- the gas-phase dissociative ionization e⁻ + AsFBr → AsBr⁺ + F + 2 e⁻: CCSD(T)//ωB97X-D3(BJ) (remark: not checked against measurements) 0 K thermochemical threshold energy 13.02 eV
- gas-phase reaction SiCl3(NiPr2) → SiCl3(NHiPr) + propene: PBE0-D3(BJ) (remark: not checked against measurements) ΔrH(298 K) 67.7 kJ/mol, reaction entropy at 298 K and 1 bar 201 J/(mol K)
- amorphous phase of In-Ga-Zn-O with 3:1:1 cation stoichiometry, In atom (bonded to 6 O; 2.80 Å from the defect) at an O vacancy holding one H (charge -1; as H on metal; the missing O was bonded to 3 In and 1 Ga; nearest metals Ga at 1.4 Å, In at 2.0 Å, In at 2.5 Å, In at 3.6 Å and Ga at 3.9 Å): r²SCAN (remark: such values missed their lab check, which had only other elements; a learned potential made the glass; metals trap two of the electrons, and in HSE06 such forms are almost never as stable as charge +1) ¹¹⁵In quadrupole coupling C_Q (eQV_zz/h) 155 MHz, ηQ 0.60
- gaseous BiI, name: bismuth monoiodide: CCSD(T)//ωB97X-D3(BJ) (remark: not checked against measurements; a ground state's spin is unsure; probably a little low, as the bonds to iodine come out too short) VDE (anion) 1.70 eV
- RuCl(CO) + Cl⁻ channel of DEA to gaseous RuCl2(CO): r2SCAN-D4//ωB97X-D3(BJ) (remark: not checked against measurements; a ground state's spin is unsure) 0 K thermochemical threshold energy 0.08 eV
- Ir_3/α-Al2O3(0001) (clean surface), adsorbed without reacting with the surface: GGA-PBEsol (remark: the same calculation in r2SCAN+rVV10 missed its lab check; the flat form isn't level) energy of the heaped or upright form less the flat-lying form 0.17 eV
- (Li, Si)-codoped w-GaN with Li on 4.17% and Si on 8.33% of cation sites, no applied stress, one SQS realization with cell contents Ga42Si4Li2N48: HSE06 (remark: not checked against measurements) electromechanical coupling coefficient k_t² 1.7 %
- polar dissociation of an isolated O2CH molecule to HCO⁺ and O⁻ by electron impact, parent molecule: the neutral radical of the formato ligand: CCSD(T)//ωB97X-D3(BJ) (remark: not checked against measurements) 0 K thermochemical threshold energy 10.85 eV
- SiHCH3(a) → CH3(a) + SiH(a) on the ruthenium (0001) surface: rev-vdW-DF2 (remark: this method missed its lab check; a bond is so stretched that an adsorbate may be little more than its pieces; the barrier may be far too high, as the path may not begin at the reactant's lowest pose) forward activation barrier from the adsorbed reactant 1.10 eV
- H_i defect in amorphous In-Ga-Zn oxide, cation ratio In:Ga:Zn = 2:1:2: HSE06 (remark: a learned potential made the glass; not checked against measurements; the RPA puts such levels lower in energy; some of its traps are shallow in r2SCAN, and may ionise in a larger cell) sample-to-sample standard deviation of the ε(+1/-1) charge transition level, each charge state at its most stable site 0.11 eV
- amorphous MoO3 with an OH density of 4.1 nm⁻², as a model of native Mo oxide, reaction [C6H6N]* + HfCl4 → Cl* + [C6H6N]HfCl3 at a full inhibitor layer of aniline (bound by aniline + OH* → C6H6N* + H2O; 2.7 per nm²), less one molecule per cell,, 1.46 nm² surface unit cell: rev-vdW-DF2//r2SCAN+rVV10 (remark: not checked against measurements; a structure isn't fully relaxed; one patch of a glass that a learned potential made) net reaction energy with reactants and products at infinite separation 0.97 eV
- amorphous Ga2O3, Ga atom (bonded to 4 O; 3.80 Å from the defect) at an O vacancy holding two H (charge +2; as one H on metal and a hydroxyl; the missing O was bonded to 3 Ga; nearest metals Ga at 1.8 Å, Ga at 1.9 Å, Ga at 2.2 Å, Ga at 2.8 Å and Ga at 2.9 Å): HSE06 on r2SCAN geometries (remark: such values missed their lab check; a learned potential made the glass) nuclear quadrupole coupling constant C_Q of ⁷¹Ga -17.2 MHz
- the transition state of the gas-phase silylation In(CH3)3 + SiHCl3 → In(SiCl3)(CH3)2 + CH4, singlet path: ωB97X-D3(BJ) imaginary frequency ν‡ (absolute value) 1446 1/cm, length of the extra indium-hydrogen bond connecting the two reaction partners 1.91 Å, Mayer bond index of the additional In–H bond joining the two reactants 0.16, Σq_Hirshfeld (atoms of reactant 1) 0.14 e
- fluorinated monoclinic HfO2(-111), with 18.3 F per nm², C atom (bonded to O and 2 C; one of 2 alike) of intact adsorbed acetylacetone (enol), coverage 0.76 per nm²: PBEsol ΔSCF on r2SCAN+rVV10 geometries (remark: its lab check passed, but had no case like this; the surface is metastable, as it has a lower form; a bond of the surface opens) C 1s BE (vs. E_vac of the adsorbate-free surface, one-point calibration to experiment) 294.67 eV
- Ge-I, phosphorus in an interstitial position, 1×10²⁰ cm⁻³ of defects in the +1 charge state, neglecting phonon-carrier scattering: HSE06 (partly with r2SCAN force constants) + T-matrix and Boltzmann transport (remark: the same calculation in r2SCAN missed its lab check on dopants that give free carriers; from a small supercell, whose images affect the defect strongly) phonon thermal conductivity at room temperature with mean free paths limited to 20 nm by boundary scattering 6.39 W/(m K), phonon thermal conductivity at room temperature with mean free paths limited to 100 nm by boundary scattering 10.9 W/(m K), phonon thermal conductivity at room temperature with mean free paths limited to 1000 nm by boundary scattering 14.5 W/(m K)
- isolated neutral V–In diatomic system, lowest state found, impact parameter b = 0, vs. Ecm: scalar-relativistic MP2 (remark: not checked against measurements; less sure, as one determinant describes the pair poorly) distance of closest approach at 10 eV 1.665 Å
- the gas-phase reaction AlI3 + H2O → AlI2(OH) + HI: PBE0-D3(BJ) (remark: not checked against measurements) ΔrH(298 K) 18.3 kJ/mol, reaction entropy at 298 K and 1 bar 13 J/(mol K)
- fluorinated bixbyite In2O3(111), with 3.4 F per nm², reaction In* + 3 F* + Sn(acac)2(g) → In vacancy + InF2(acac)(g) + SnF(acac)(g) at a top In atom (originally bonded to 3 O and 3 F), 1.78 nm² cell: rev-vdW-DF2//r2SCAN+rVV10 (remark: r2SCAN+rVV10 missed its lab check on which materials etch) overall reaction energy per atom removed 4.49 eV
- gaseous MoO2Br2: PBE0-D3(BJ) electric dipole moment 1.44 D, HOMO energy, E_HOMO -9.21 eV, computed H-L gap 5.38 eV, zero-point energy (ZPE) 22.5 kJ/mol, S°_298 359 J/(mol K), harmonic wavenumber of the strongest infrared band 1031 1/cm
- gas-phase reaction ScCl3(CO) → ScCl3 + CO: PBE0-D3(BJ) (remark: not checked against measurements) BDE at 298 K 66.4 kJ/mol, reaction entropy at 298 K and 1 bar 132 J/(mol K)
- otherwise H-saturated Si(001)(2×1), reaction Si3H8(g) → SiH(SiH3)2* + H* (dissociative adsorption) at the two atoms of one dimer (bare Si and bare Si), surface cell area 2.36 nm²: r2SCAN+rVV10 (remark: this method missed its lab check on barriers) barrier height referenced to the adsorbed state 0.25 eV, transition state energy with respect to the isolated reactants -0.35 eV, reverse activation energy 2.34 eV, overall barrier height, largest energy difference between any state and a later, higher one 0.25 eV
- MoO(OH)Cl2 adsorbate on Mo(111): r2SCAN+rVV10//rev-vdW-DF2 (remark: the same calculation in rev-vdW-DF2 missed its lab check; some starts fell apart, so it may be short-lived) reaction energy to form it from solid molybdenum and gaseous HCl, H2O and H2 -7.29 eV
- orthorhombic Sc1 Si1 [Cmcm], chlorine in an interstitial position: r²SCAN (remark: not checked against measurements) formation energy relative to the most stable Cl site in the extreme Sc-rich limit, where a native defect has zero formation energy 3.61 eV, formation energy relative to the most stable Cl site in the extreme Si-rich limit, where a native defect has zero formation energy 0.89 eV, E_f − E_f,min for Cl sites at mid-range chemical potentials 1.81 eV
- InGaZnO4 with an amorphous structure, O atom (bonded to 2 Ga and 2 Zn at 1.94 to 2.08 Å), quenched structure 6, no defects: HSE06 on r2SCAN geometries (remark: such values missed their lab check; a learned potential made the glass) ¹⁷O quadrupolar coupling constant C_Q -1.97 MHz